Calculated properties

crystal, space group, case, theory, remark, formation energy [eV]
Ga₆InSb₇, "P1, #1", "neutral Sb vacancy (V_Sb) (site 5 of 7), vs. pure elements, 28 atoms/cell", HSE06 hybrid DFT, doubtful: it includes the strain energy of another functional's geometry, 3.62